Computed values

aqueous conversion of [Mn(NH3)4(H2O)2]²⁺ (octahedral, sextet) to [Mn(NH3)4]²⁺ (tetrahedral, sextet), balanced with H2O(l) | LC-ωPBE-D3(BJ)/SMD//B3LYP-D4 with no outer waters (remark: not checked against measurements) | standard ΔG at 25 °C: 2.3 kJ/mol
Si(100)-(2×1), with one Cl on each dimer atom, O atom (in C2H4O; bonded to C, and to Si of the surface) of reacted MeCHO (inserted into a surface Si-Si bond), coverage 0.85 per nm² | r2SCAN+rVV10 (remark: other products may be lower) | O–C bond length: 1.44 Å | adsorbate–surface O–Si bond length: 1.64 Å | height h above the top non-H atom of the adsorbate-free slab: -1.1 Å
AlO adsorbed on Ru(0001) | rev-vdW-DF2 | d(Al_ads–Ru_surf), shortest: 2.46 Å | d(O_ads–Ru_surf), shortest: 2.21 Å | d(Al–O) in the adsorbate: 1.80 Å
clean W(110) surface versus an a-SiO2 surface with 4.1 OH groups per nm², initial uptake of MoOCl4 after the inhibitor bis(dimethylamino)dimethylsilane (100 Pa; a full layer wherever it stays), p_precursor = 10 Pa | transition-state theory on rev-vdW-DF2//r2SCAN+rVV10 (no better than guessing on published processes) (remark: this method missed its lab check on sticking probabilities; first steps on ideal surfaces, not a film's selectivity; one patch of a glass that a learned potential made; the slab has a lower form; this approach missed its lab check on selectivity; uptake on W(110) is rough) | log10 of the W(110)/SiO2 uptake rate ratio at 250 °C: 10.2
Br⁻ + HfClBr2⁺ ion-pair channel of gas-phase HfClBr3 under electron impact | ωB97M-V//ωB97X-D3(BJ) (remark: not checked against measurements) | thermochemical threshold E_th(0 K): 8.87 eV
AlClI2* dissociation to AlI2* + Cl* on the RhAl(110) surface exposing both Al and Rh | r2SCAN+rVV10//rev-vdW-DF2 (remark: this method puts whole depositions too far uphill; a pose with a barely broken bond is lower) | ΔE_rxn (species adsorbed separately): -0.04 eV
CoSi2, close-packed A-step edge (square microfacet) on the (111) face, CaF2-type, unreconstructed vicinal (112), 8.7 Å wide terraces terminated by a complete Si-Co-Si trilayer, monolayer-high step, lowest-energy edge (PBEsol, midpoint of the chemical potential range), 1 extra Si per period beyond the bulk and terrace composition, least coordinated atom Si (CN = 5), average for Co sites with CN = 7 within 2.76 Å | DFT-PBEsol | outward displacement from the bulk position normal to the vicinal surface: 0.02 Å | mean signed deviation of bond lengths from their bulk values: -0.9 % | centre of the occupied d band (ε_d − E_F): -2.31 eV
decomposition of the PO adsorbate to O and P adatoms on mixed Al/Sc-terminated Al3Sc(111) | harmonic transition-state theory on optB88-vdW//rev-vdW-DF2 (remark: the same calculation in rev-vdW-DF2 missed its lab check on barriers; the saddle has no imaginary mode on a rigid slab) | log₁₀ of the forward rate constant k_f (s⁻¹) at 200 °C: 10.7 | log₁₀ of the forward rate constant k_f (s⁻¹) at 300 °C: 11.1 | log₁₀ of the forward rate constant k_f (s⁻¹) at 400 °C: 11.4 | log10 of the reverse rate constant in s⁻¹ at 300 °C, per site at unit coverages: -7.1
oxygen vacancy in amorphous In–Ga–Zn–O (In:Ga:Zn = 1:3:2), E_F at CBM, ½O2 as reference state, 168-atom structure no. 3 | DFT-r2SCAN (remark: a learned potential made the glass; not checked against measurements) | min. E_f over sites (charge state +2): 2.55 eV | min. E_f over sites (charge state 0): 2.55 eV
aqueous [MoF3(OH)(H2O)2], octahedral, triplet | B3LYP-D4/C-PCM with 12 explicit outer waters | average Mo–F bond length: 1.976 Å | mean Mo–OH bond distance: 1.879 Å | average Mo–OH₂ bond length: 2.165 Å | number of H-bonds donated by the solute to the outer waters: 5 | number of solute–outer water hydrogen bonds with the solute as acceptor: 4
ZnGaInO4 (space group #10), Ir_Ga, cation-ordered structure, lowest-energy configuration for each charge state | DFT-r2SCAN (remark: not checked against measurements) | (2+/1+) defect level above the top of the valence band: 0.55 eV | rate of change with pressure of E_T − E_V for the (+2/+1) level: -21 meV/GPa | d[E_C − ε(+2/+1)]/dP: 40 meV/GPa
Al3YN4 (space group #8), Ru_Al, ordered-alloy cell, site 2a, N coordination number 4, mean distance to these N atoms 1.95 Å, with elemental reference states as the atomic chemical potentials | rev-vdW-DF2 with HSE06 band edges (remark: not checked against measurements) | E_form (E_F at midgap): 5.18 eV | ground-state defect charge for E_F − E_V = E_g/2: 1 e
loss of one H atom from adsorbed Si3H8 to the surface, forming SiH3SiH2SiH2* and H*, on Si-terminated TiSi2 (C54) (111) | RPBE//rev-vdW-DF2 (remark: not checked against measurements) | ΔE_rxn (species adsorbed separately): -0.32 eV
atomic F adsorbed on amorphous SiO2 with 2.1 OSiMe3 and 2.1 OH per nm², coverage 0.69 per nm², reacted: on 1 Si, CH3 came loose from the slab, and in the surface 1 Si-C bond opened | rev-vdW-DF2//r2SCAN+rVV10 (remark: not checked against measurements; one small patch, and a learned potential made the glass; the surface is metastable, as it has a lower form; other products may be lower) | adsorption energy of the reacted state relative to the gas-phase molecule (negative if exothermic): -3.25 eV
Si-H cleavage reaction between the OH⁻ anion and SiGe in aqueous media (cluster model: SiH(GeH3)F-H), 3 additional explicit water molecules, 1 M etchant, associative mechanism | ωB97M-V/SMD//B3LYP-D4 (remark: this method missed its lab check) | complexation free energy at 25 °C (reactant complex minus separated reactants): 33.5 kJ/mol | free energy of intermediate 1 (adduct) at 25 °C with respect to the separated reactants: -24.3 kJ/mol | G_rel of intermediate 2 after bond scission and attachment of a new group to the center (25 °C, reference: separated reactants): 12.6 kJ/mol | Gibbs free energy of the product complex relative to the separated reactants at 25 °C: -99.3 kJ/mol
CH3CO on the (111) surface of platinum | optB88-vdW//rev-vdW-DF2 (remark: the same calculation in rev-vdW-DF2 missed its lab check) | ΔE_f (vs. CH4(g), H2O(g), H2(g)): 1.49 eV
otherwise H-covered Ge(110), reaction AsCl3(g) → AsCl2* + Cl* (dissociative adsorption) at two bonded surface atoms (bare Ge and bare Ge), 1.36 nm² cell | rev-vdW-DF2//r2SCAN+rVV10 (remark: r2SCAN+rVV10 missed its lab check on barriers) | forward reaction barrier from the adsorbed state: 0.05 eV | E_TS relative to separated reactants: -0.43 eV | ΔE‡_rev: 1.31 eV | overall energy barrier (largest rise from any state to a later one): 0.05 eV
NbSi2 (space group #181), (11-20) surface plane, outer planes as cut: NbSi2/Nb2Si2/Si2/NbSi2 at depths of 0.0/1.2/1.3/2.4 Å | r2SCAN+rVV10//rev-vdW-DF2 (remark: not checked against measurements) | workfunction: 4.3 eV [experiment: NbSi2 (P6222): work function = 4.2 eV]
amorphous indium zinc oxide with an atomic In:Zn ratio of 2:1, O atom (bonded to 4 In at 2.14 to 2.25 Å), non-defective cell, melt-quench realization 2 | HSE06 on r2SCAN geometries (remark: such values missed their lab check; a learned potential made the glass) | C_Q(¹⁷O): -1.95 MHz
reaction RhO(cod)* → RhO* + cod* on Rh(111), cod: 1,5-cyclooctadiene | harmonic transition-state theory on optB88-vdW//rev-vdW-DF2 (remark: the same calculation in rev-vdW-DF2 missed its lab check on barriers; DFT didn't follow the whole path) | log₁₀ of the forward rate constant k_f (s⁻¹) at 200 °C: -5.1 | log₁₀ of the forward rate constant k_f (s⁻¹) at 300 °C: -1.9 | log₁₀ of the forward rate constant k_f (s⁻¹) at 400 °C: 0.4 | log10 of the reverse rate constant in s⁻¹ at 300 °C, per site at unit coverages: 8.1
initially bare Si0.5Ge0.5(100), with buckled dimers (p(2×2)), after adsorbing 3.3 F per nm², reaction 1/2 F2(g) → F(surface), cell area 1.23 nm² | HSE06//r2SCAN+rVV10 (remark: r2SCAN+rVV10 missed its lab check on metals; one random arrangement of the alloy) | mean energy change of the reaction on going from zero to this coverage: -4.57 eV | average reaction energy from 1.6 per nm² to this coverage: -4.62 eV
α′-InAg3 | DFT-PBEsol (remark: not checked against measurements) | Drude plasma frequency squared, (ħω_p,D)²: 71.7 eV²
gas-phase ion-pair formation e⁻ + MoMeCl4 → MoMeCl3⁺ + Cl⁻ + e⁻ | PBE0-D3(BJ)//ωB97X-D3(BJ) (remark: not checked against measurements) | thermochemical threshold E_th(0 K): 7.00 eV
the gas-phase dissociative ionization e⁻ + InMe2(OAc) → InMe2 + OAc⁺ (rearranged) + 2 e⁻ | ωB97M-V//ωB97X-D3(BJ) (remark: not checked against measurements) | thermochemical threshold E_th(0 K): 12.27 eV
a free-standing (0001) film of 8 cation layers cut from α (corundum, R-3c) Al2O3, indexed on a 4.8 × 4.8 × 13.0 Å cell, with 1 × (3 O replaced by 2 N) on each face per 20 Å² cell | r2SCAN+rVV10 (remark: not checked against measurements; it may have no barrier to the lower form; only metastable) | effective coordination number in cation layer 7, counted from the surface with the higher vacuum level: 4.6 | effective coordination number in cation layer 8, counted from the surface with the higher vacuum level: 3.9
CH2C* dissociation to CHC* + H* on the TiN(100) surface exposing both N and Ti | optB88-vdW//rev-vdW-DF2 (remark: not checked against measurements) | ΔE_rxn (species adsorbed separately): 0.84 eV
Os (space group #194), free-standing [2-1-10] nanowire (d = 0.96 nm), 14 atoms/cell, 300 K, I ∥ wire axis | RPBE on rescaled r2SCAN geometries (remark: not checked against measurements; functionals differ widely on its moments) | G_ball: 15.7 G₀ | area-specific ballistic conductance G_bal/A: 1.66 ×10¹⁵ S/m² | ballistic conductance per unit area relative to bulk: 1.42 | electrical conductivity normalized to the bulk value for the same constant relaxation time: 0.846
TaN (space group #225), H randomly substituted for N, 24% of N sites, equivalent to 12.0 per 100 total lattice sites | r2SCAN on PBEsol geometries (remark: the perfect host distorts too) | estimated relative weight of Ta states in the Fermi-level PDOS: 90 % | estimated relative weight of N states in the Fermi-level PDOS: 10 % | estimated relative weight of H states in the Fermi-level PDOS: 0.0 %
reactant complex of the gas-phase reaction Mo(MeCp)(CO)(NO) + Si(OH)2(OSiH3)2 → MoH(OSi(OH)(OSiH3)2)(MeCp)(CO)(NO), singlet; second reactant: a molecular model of a geminal silanol; surface modeled: silica | ωB97X-D3(BJ) | order of the additional carbon-silicon bond between the two reacting species from Mayer analysis: 0.14 | Hirshfeld fragment charge (first reactant): 0.18 e
gas-phase dissociative ionization e⁻ + ZnHEt → ZnEt⁺ + H + 2 e⁻ | ωB97M-V//ωB97X-D3(BJ) (remark: not checked against measurements) | thermochemical threshold E_th(0 K): 10.32 eV
zinc-blende phase of Al0.67Sc0.33N in which beryllium substitutes for 4.17% of the cations and oxygen for 4.17% of the anions, zero external stress, random alloy modelled by one Al30Sc16Be2N46O2 SQS | HSE06 on r2SCAN+rVV10 geometries (remark: not checked against measurements) | relative energy (wurtzite phase = 0): 110.6 meV per formula unit
2H-WS2 (space group #194), As_i | DD-RSH-CAM (remark: a lower state may be missing; this method missed its lab check) | maximum stable charge state: 2 e | q_min (lowest stable charge state): -1 e